Simulation summary

Cs₂SrPb₂Se₄ [C2/m, No. 12], (001) in-plane biaxial strain of -1.5% by r2SCAN -> longest distance from Cs to its first shell of neighbours 4.572 Å, strain normal to the (001) plane 1.089 %